Calculations on a (110)-oriented LiPdH surface (No. 123) (film thickness 21.4 Å) with hybrid DFT (HSE06) yield a theoretical E_gap of 0.00 eV. With BLYP, we obtain for Ti4SbN2S (No. 187) a theoretical E_gap of 0.00 eV. With r2SCAN+D4, we obtain for a 2D sheet of SbS2 (No. 12) (layer number N = 1) a theoretical E_gap of 1.66 eV. Calculations on Ti4NiBi2 (No. 140) with hybrid DFT (HSE06) yield a theoretical E_gap of 0.00 eV. With HISS, we obtain for a (11-20)-oriented PdPt2NiGe2 surface (No. 156) (film thickness 8.0 Å) a theoretical E_gap of 0.00 eV. With r2SCANh, we obtain for SrCaB4C4 (I422) a theoretical E_gap of 1.07 eV. Calculations on Ni2AsPO8 (No. 44) with SCAN0 (remark: doubtful) yield a theoretical E_gap of 1.93 eV. Calculations on Sc4TiN5 (No. 139) with HSEsol yield a theoretical E_gap of 0.00 eV. Calculations on a slab cut parallel to the (001) plane of lithium ytterbium oxide (~7 Å thick, outermost Yb replaced by Y) with hybrid DFT (HSE06) yield a theoretical E_gap of 0.00 eV. With hybrid DFT (HSE06), we obtain for InBiTe2 (R-3m) a theoretical E_gap of 0.00 eV. With rev-vdW-DF2, we obtain for HfPdAgAl (F-43m) a theoretical E_gap of 0.00 eV. Calculations on MgPd2Zn (No. 123) with vdW-DF3-opt1 yield a theoretical E_gap of 0.00 eV.